Simulation summary

* orthorhombic FeMnNiPt (Pmmm, #47): DFT (PBE) ΔH_f -0.12 eV per atom